DFT results

Within PBE+D3(BJ), Cl6 Ti1 V1 (space group P-31m) (uniaxial [0001] strain of -1.6%) is found to have a net spin moment of 0.25 μB/atom.

Within PBEsol, Br1 O1 Pr1 (space group P4/nmm) is found to have a net spin moment of 0.67 μB/atom.

Within PBE+U, Co2Sb2O7 (space group Fd-3m) is found to have a net spin moment of 0.00 μB/atom.

Within PBEsol, B2 Mn2 Ti1 V1 (space group Fmm2) is found to have a net spin moment of 0.10 μB/atom.

Within PBE, Cr1 Mo1 O6 Sr2 (space group P4/mmm) ((001) biaxial strain, ε∥ = +2%, ε⊥ = 0) (remark: not the ground state) is found to have a net spin moment of 0.22 μB/atom.

Within r2SCAN, Fe5 O8 V1 (space group C2/m) is found to have a net spin moment of 0.33 μB/atom.

Within LDA (VWN), Gd1 Ge2 V2 (space group I4/mmm) is found to have a net spin moment of 1.41 μB/atom.

N4 V3 Zr1 (space group Pm-3m) (constrained to the Hf3ZrN4 lattice) was studied in LDA, where its net spin moment equals 0.23 μB/atom.